- Rb2BiTaO6 [Fm-3m, No. 225]: HSE06 calculated energy gap 1.96 eV
- BaTiF6 (barium fluorotitanate) [R-3m, No. 166]: GW (G₀W₀@r2SCAN) calculated energy gap 8.68 eV